First-principles data

Task: estimate the PBEsol+U result for CuZn5O6 [Cm].
Answer: calculated band gap 0.00 eV

Task: estimate the DFT (PBE) result for Ba3Ti2SnO9 [P4/mmm, tetragonal] (ε_biax = +2.4% in the (100) plane).
Answer: calculated band gap 1.71 eV

Task: estimate the PBE0@PBE result for rock salt rubidium iodide.
Answer: calculated band gap 5.52 eV
Experimentally, RbI (Fm-3m) has a band gap of 6.1 eV (rocksalt).

Task: estimate the HSE06@PBE result for HfSi5N8 [R-3m, rhombohedral].
Answer: calculated band gap 3.27 eV

Task: estimate the DFT (PBE) result for PtPd4NiSi3 [Pm, monoclinic].
Answer: calculated band gap 0.00 eV

Q: What does AM05 give for hafnium titanate [Pmmn, orthorhombic]?
A: The calculated band gap is 2.26 eV.
Experimentally, HfTiO4 (orthorhombic, Pbcn) has an optical gap of 3.42 eV (film, as deposited, indirect allowed transition, XPS Hf:Ti 0.48:0.52, optical absorption).

Q: What does DFT (PBEsol) give for SnSi4Ge5 [I-4, tetragonal] (+0.5% uniaxial strain parallel to [001])?
A: The calculated band gap is 0.45 eV.

Task: estimate the DFT (LDA) result for Li5AuCl6 [C2/m].
Answer: calculated band gap 3.00 eV

Task: estimate the HSE06@PBE result for HfZr3O8 [C2/m, monoclinic] (at p = 16 GPa).
Answer: calculated band gap 5.57 eV

Task: estimate the DFT (PBE) result for K2NiF4-type Cs2AgF4 [I4/mmm, tetragonal].
Answer: calculated band gap 0.00 eV
Experiment gives Cs2AgF4 (phase not stated) an optical gap of 2.2 eV (charge-transfer absorption, optical absorption).

Q: What does GLLB-SC give for a 2D form of HfZrS2Se2 (+2% in-plane biaxial strain)?
A: The calculated band gap is 1.95 eV.

Q: What does DFT (PBE) give for Nb3VC3Si [P3m1, trigonal] (uniaxially strained by -3% along [1-100], zero transverse strain)?
A: The calculated band gap is 0.00 eV.